First-principles data

## V₉Te₈ (vanadium telluride) (space group P1, no. 1), vanadium-site Bi (site 1 of 9), 1 in 18
PBEsol results
substitution energy: 2.9 eV

## InAlTe₃ (indium aluminum telluride) (space group R3m, no. 160), Al-site Sn, 1 in 7
mBEEF results
remark: doubtful: it includes the strain energy of another functional's geometry
substitution energy: -0.3 eV

## Cu2ZnSiSe4 (space group Pmn21), Ga substituting for Zn, 1 in 4
r2SCAN results
substitution energy: 1.4 eV

## D019 Ti₃Al, Ti-site Mo, 1 in 18
LDA results
remark: doubtful: it includes the strain energy of another functional's geometry
substitution energy: 0.2 eV

## ordered Mg₀.₂Cd₀.₈S₀.₆Se₀.₄ (space group Cm, no. 8), Cd-site Li (next to 4 Se), 1 in 12
PBEsol results
substitution energy: 0.0 eV

## monoclinic ZrO₂, O-site Si (3-fold site), 1 in 16
HSE06 results
substitution energy: 9.6 eV

## MgV₂O₄ (magnesium vanadium oxide) (space group P3m1, no. 156), vanadium-site Mn (site 6 of 6), 1 in 12
vdW-DF-cx results
remark: doubtful: it includes the strain energy of another functional's geometry
substitution energy: 0.8 eV

## CaNi₄AsP₂ (space group P4/mmm, no. 123), P-site Se, 1 in 8
HSE06 results
substitution energy: 0.2 eV

## intermetallic PdAl (space group P2₁3, no. 198), Pd-site Ru, 1 in 16
r2SCAN results
substitution energy: 0.9 eV

## HfZrS2Te2, Nb substituting for Hf in a sheet, 1 in 6
PBEsol results
substitution energy: 1.4 eV

## B2 CoAl, Co-site Pt, 1 in 16
LDA results
remark: doubtful: it includes the strain energy of another functional's geometry
substitution energy: -0.3 eV

## BaMg2Ga6 (space group Immm), Sr substituting for Ba, 1 in 4
WC results
remark: doubtful: it includes the strain energy of another functional's geometry
substitution energy: 0.1 eV

## delafossite AgInO2 (space group R-3m), Li substituting for Ag, 1 in 7
WC results
remark: doubtful: it includes the strain energy of another functional's geometry
substitution energy: -2.4 eV

## Fe₆AlSi (iron aluminum silicide) (space group P4/mmm, no. 123), Si-site Ga, 1 in 4
PBEsol results
substitution energy: 0.7 eV

## Cd₃Zn₃S₄Te₂ (space group P3m1, no. 156), Te-site Cl (site 2 of 2), 1 in 8
r²SCAN+rVV10 results
substitution energy: 0.3 eV

## corundum-type V₂O₃, O-site S, 1 in 24
r2SCAN results
remark: doubtful: the cells may be in different spin or electronic states, so their differences needn't come from the stated change
substitution energy: 4.3 eV